{"compound": "6-coordinate surface site on α-AlF3(01-12)", "system": "reaction AlH2* + F* → Al vacancy + AlH2F(g) at a top Al atom (originally bonded to 6 F), periodic surface cell, 1.92 nm² in area", "method": "ωB97M-V//r2SCAN+rVV10", "remark": "not checked against measurements", "etch product desorption energy [eV]": 4.67}
{"compound": "added Ge atom in a-La2O3", "system": "net charge +3, Fermi energy at midgap, cell average over ground-state sites", "method": "r2SCAN+rVV10 on r2SCAN geometries", "remark": "not checked against measurements; a learned potential made the glass; an electronic state is unsure; the glass settled further in some cells", "solution energy referenced to bulk Ge [eV]": 0.38, "solution energy with a gas-phase Ge atom as reference [eV]": -3.68}
{"compound": "fluorinated bixbyite In2O3(111), with 10.1 F per nm²", "system": "etch step *InF3 + *O + HF(g) + HF(g) → *InF3-F + *O-H + HF(g) (HF splitting its H-F bond over InF3 and O, with a second HF as the proton's relay), at a site with one In that starts bonded to O at 2.09, O at 2.17, O at 2.29, F at 2.11, F at 2.16 and F at 2.24 Å, 1.78 nm² cell", "method": "RPBE//r2SCAN+rVV10", "remark": "not checked against measurements; a higher saddle may lie on the way; a lower path may exist; a surface atom is also pulled from its site; the saddle covers only a later part of the step; the saddle covers only part of the step; the surface has many forms, and lower ones may exist", "backward activation energy Ea,b (adsorbed products as reference) [eV]": 0.52}
{"compound": "inward diffusion of F on Mo/Si-terminated MoSi2 (110) (tetragonal)", "system": "the most weakly bound atom of an adsorbed layer of 5.6 F atoms/nm² (3 per cell), with the others left on the surface, from its most stable site on the surface to that 2.15 to 4.3 Å deep", "method": "r2SCAN+rVV10 on rescaled rev-vdW-DF2 geometries", "remark": "not checked against measurements; a lower route may have been missed; the saddle leads to a state with a displaced host atom", "ZPE-uncorrected overall barrier [eV]": 5.40}
{"compound": "a-InZnO (In:Zn = 1:3)", "system": "O atom (bonded to 4 Zn; 2.90 Å from the defect) at an O vacancy (charge 0; the missing O was bonded to 1 In and 3 Zn; nearest metals Zn at 1.6 Å, Zn at 1.8 Å, Zn at 1.8 Å, In at 2.6 Å and Zn at 3.1 Å)", "method": "r²SCAN", "remark": "such values missed their lab check; a learned potential made the glass", "¹⁷O NMR quadrupolar coupling parameter C_Q [MHz]": 0.91, "asymmetry parameter of the nuclear quadrupole interaction": 0.64}
{"compound": "ZnSe (space group F-43m) doped with Al to 1.4×10²¹ cm⁻³ (6.25% substitution of Zn)", "system": "periodically repeated neutral dopants, lattice constants fixed at the undoped r2SCAN values, no SOC", "method": "TASK on r2SCAN geometries", "remark": "the same calculation in HSE06 missed its lab check", "computed Eg(doped) − Eg(undoped), taken between host-like band edges [eV]": 0.000}
{"compound": "vanadium nitride", "space_group": "P-6m2, No. 187", "system": "chromium diffusion via vacancies, replacing vanadium, with a vanadium-site vacancy as its partner", "method": "RPBE on r2SCAN geometries", "remark": "the same calculation in r2SCAN missed its lab check", "Q at fixed vacancy concentration [eV]": 2.56}
{"compound": "bare Mo(110) slab", "system": "one impact of a neutral 75 eV Ar atom, at normal incidence, lateral offsets 0.87 Å from Mo at the top and 0.84 Å from Mo 2.1 Å down from the top, surface at 0 K, at F_max on the projectile", "method": "r2SCAN molecular dynamics", "remark": "one trajectory, not a mean", "instantaneous force on the projectile [eV/Å]": 116.3, "separation between the projectile and its nearest Mo neighbour [angstrom]": 1.36, "vertical distance of the projectile below the host's top atom (negative above it) [angstrom]": -0.90, "kinetic energy of the projectile [eV]": 36.67}
{"compound": "dehydrated amorphous SiO2 with strained, exposed Si sites and 1.4 free OH/nm²", "system": "C atom (bonded to 2 H, C and Si) of intact adsorbed (3-aminopropyl)triethoxysilane, adsorbed at an areal density of 0.69/nm²", "method": "r2SCAN ΔSCF on r2SCAN+rVV10 geometries", "remark": "not checked against measurements; one small patch, and a learned potential made the glass; the surface is metastable, as it has a lower form", "core-level C 1s binding-energy shift (relative to C bonded to 2 H, C and Si in gaseous APTES) [eV]": 0.73, "initial-state part of the C 1s shift (relative to C bonded to 2 H, C and Si in gaseous APTES) [eV]": 1.44, "final-state (screening) part of the C 1s shift (relative to C bonded to 2 H, C and Si in gaseous APTES) [eV]": -0.71}
{"compound": "amorphous In-Zn oxide (In:Zn = 1:2)", "system": "O atom (bonded to 1 In and 3 Zn; 3.70 Å from the defect) at interstitial H (charge -1; as a hydroxyl; nearest metals Zn at 2.5 Å, Zn at 2.7 Å, In at 2.8 Å, Zn at 2.8 Å and In at 3.1 Å)", "method": "r²SCAN", "remark": "not checked against measurements; a learned potential made the glass; it may ionize in a larger cell; metals trap two of the electrons, and in HSE06 such forms are almost never as stable as charge +1; includes a lasting rearrangement of the glass; without the cell's charged background, about 0.2 eV higher per unit of positive charge; with the core hole its sign may differ", "initial-state O 1s core-level shift (CLS) from the mean O binding energy in the defect-free film [eV]": 0.43, "O 1s BE shift (initial state only, same atom, defective minus pristine) [eV]": 0.06}
{"compound": "CuLaP2Se6 monolayer isostructural with monolayer CuInP2S6", "system": "upward-pointing dipole, relaxed from a polar starting structure", "method": "GGA-PBEsol", "remark": "not checked against measurements; another form is lower than the polar one", "lattice parameter [angstrom]": 6.529, "thickness measured from the bottom atomic plane to the top atomic plane [angstrom]": 3.49, "out-of-plane 2D polarisation (positive upwards) [pC/m]": -0.650, "electrostatic potential offset of the upper vacuum from the lower vacuum [V]": -0.073}
{"compound": "Ga_Al defect near the interface between amorphous Al2O3 and the amorphous In3GaZn2O8 beneath it", "system": "1.2 Å into the amorphous Al2O3 from interface 2, at a site bonded to 4 O, Fermi level at the VBM of amorphous In3GaZn2O8, against α-Ga and fcc Al", "method": "HSE", "remark": "one site in one model; a hybrid's energy for a metal is a doubtful reference; not checked against measurements", "defect formation energy E_f for q = 0 [eV]": 2.83}
{"compound": "Al2O3 on InGaZnO4 (both amorphous)", "system": "O atom (bonded to 3 Al at 1.80 to 1.90 Å; 2.8 Å from the defect's centre; 1.0 Å into the amorphous Al2O3 from the interface) at an O vacancy with added F (charge +1; 0.9 Å into the amorphous Al2O3 from the interface) in a stack", "method": "HSE06 ΔSCF", "remark": "atoms' shifts narrowly missed their lab check; one small model of the interface; includes a wider rearrangement of the stack; atoms move off their sites", "O 1s core-electron binding energy shift (ΔCEBE), zeroed at the interior average of the amorphous Al2O3 film without the defect [eV]": 1.13}
{"compound": "wurtzite aluminum nitride", "space_group": "P63mc, No. 186", "system": "point defect P(N), overall spin moment 0 μB when the defect charge is +2, 1 μB when it is +1, metastable arrangement when it is +2", "method": "HSE", "remark": "a lower electronic state was found; such energies were too low in their lab check", "vertical luminescence energy for conduction-band electron capture, initial defect charge +2 [eV]": 1.88, "vertical optical transition energy for hole ionization at q = +2 [eV]": 3.72}
{"compound": "4H-silicon carbide", "system": "B(C)–P(C), 4H polytype, charge +1, spin 1/2, on the quasi-cubic site of C and the quasi-cubic site of C, about C1 symmetry, nucleus: Si with 2 C at 1.84 to 1.85 Å, 1 B at 1.93 Å and 1 P at 2.17 Å, 1.93 Å from the atom with the most spin", "method": "HSE", "remark": "the isotropic part lacks core polarization", "²⁹Si A-tensor principal component of least magnitude [MHz]": -12.2, "median-magnitude eigenvalue of A(²⁹Si) [MHz]": -14.4, "largest-magnitude principal value of the ²⁹Si hyperfine tensor [MHz]": -40.6}
{"compound": "N(CH3)2 adsorbed on Al-terminated Al3Ta(110) precovered with 8.6 O per nm²", "system": "1.4 nm² cell", "method": "r2SCAN+rVV10//rev-vdW-DF2", "remark": "the same calculation in rev-vdW-DF2 missed its lab check on clean surfaces; the surface itself rearranges; the layer rearranges into a lower form than its reference; the search may have missed a lower arrangement of the layer", "formation energy relative to CH4(g), NH3(g) and H2(g) [eV]": 0.07, "coverage-induced change in adsorption energy from the clean surface (positive if weaker) [eV]": -0.76}